DFT results

Task: estimate the r2SCAN+rVV10 result for a surface N atom (bonded to 2 H and Si, and to Hf of the adsorbate; donating 2 H bonds to N; level with the adsorbate-free surface's top heavy atom; one of 2 alike) beside the adsorbed product of the step Hf-N-H* + AlMe3 → Hf-N-AlMe2* + CH4 (earlier: HfCl4 binds at N-H and loses Cl as HCl, then NH3 replaces the grafted group's Cl with NH2, releasing HCl (three times)) on β-Si3N4(0001) with 6.0 NH2 and 6.0 NH per nm² (coverage 0.67 per nm²) (remark: the product may have lower forms).
Answer: shortest bond length N-H 1.01 Å, longest bond length N-H 1.02 Å, bond length N-Si 1.75 Å, bond length N-Hf (to the adsorbate) 2.46 Å and shortest hydrogen-bond length from H to its acceptor (donated to N) 2.03 Å

Q: What does r2SCAN+rVV10 give for an N atom (in CH5AlN; bonded to 2 H and Al; accepting 2 H bonds from N, donating an H bond to N) of the adsorbed product of the step N-AlMe2* + NH3 → N-AlMe(NH2)* + CH4 (earlier: AlMe3 monomer binds at N-H and loses Me as CH4) on AlN(10-10) fully covered with Al-NH2 and N-H groups (one NH2 per top Al, one H per top N) (areal coverage of 1.08 per square nanometer) (remark: the product may have lower forms)?
A: The shortest bond length N-H is 1.01 Å, the longest bond length N-H is 1.02 Å, the bond length N-Al is 1.84 Å, the shortest hydrogen-bond length from H to its acceptor (accepted from N) is 2.10 Å, the hydrogen-bond length from H to its acceptor (donated to N) is 2.23 Å and the height above the adsorbate-free surface's top heavy atom is 0.9 Å.